r²SCAN+rVV10 predicts that La2Sn3Bi3 [No. 47] has an electrons per atom (filled shells, La 5d) of 2.2, a band centre from the Fermi level (filled shells, La 5d) of -2.89 eV, an electrons per atom (filled shells, La 4f) of 0.2, a band centre from the Fermi level (filled shells, La 4f) of -1.12 eV, an electrons per atom (filled shells, Sn 5s) of 1.6 and a band centre from the Fermi level (filled shells, Sn 5s) of -6.96 eV.